When the point defect In_Mg (4-fold site) in tetragonal Mg₃BN₃ in P4/mmm, no. 123 (1/24 substitution) is calculated with PET-OMat-S (machine-learned potential), the ΔE_sub is 1.70 eV.
When Ru substituting for Ga in chalcopyrite AgGaSe2 in I-42d (1 in 10) is calculated with PET-OMat-S (machine-learned potential), the ΔE_sub is 2.67 eV.
When the point defect Li_Bi in anti-ThCr2Si2-type La₂BiO₂ (1/5 substitution) is calculated with r2SCAN, the ΔE_sub is 1.24 eV.
We ran PBEsol on the point defect Pb_Ag in orthorhombic Ag₂CdSiS₄ in Pmn2₁, no. 31 (1/8 substitution) and found that its ΔE_sub is 1.12 eV.
When the point defect Nb_Cr in cubic CrIr₃ in Pm3̄m, no. 221 (1/8 substitution) is calculated with BEEF-vdW (remark: doubtful: it includes the strain energy of another functional's geometry), the ΔE_sub is -1.21 eV.
When the point defect B_C in tetragonal Ta₄NbC₄ in I4/m, no. 87 (1/16 substitution) is calculated with HSE06 (remark: doubtful: it includes the strain energy of another functional's geometry), the ΔE_sub is 0.19 eV.
We ran MACE-MPA-0 (machine-learned potential) on Re substituting for Ti in LiNbO3-type ZnTiO3 in R3c (1 in 8) and found that its ΔE_sub is 5.75 eV.
We ran LDA on the point defect Zn_Ag (site 1 of 2) in monoclinic Ag₂HgBr₂I₂ in C2, no. 5 (1/10 substitution) and found that its ΔE_sub is -0.15 eV.
When N substituting for O in Ba2ScAsO6 in Fm-3m (1 in 24) is calculated with r²SCAN+rVV10, the ΔE_sub is 5.32 eV.
When the point defect Cl_S (next to 1 Hf and 2 Ta) in triclinic HfTa₂Pt₂S₁₀ in P1̄, no. 2 (1/20 substitution) is calculated with rVV10, the ΔE_sub is -0.23 eV.
When the point defect Cl_S (site 6 of 7) in monoclinic Ag₄CdGe₂S₇ in Cc, no. 9 (1/14 substitution) is calculated with HSE06, the ΔE_sub is 0.30 eV.
When the point defect Au_Cu in orthorhombic BaCu₂Al₃ in Cmcm, no. 63 (1/8 substitution) is calculated with r2SCAN, the ΔE_sub is -0.67 eV.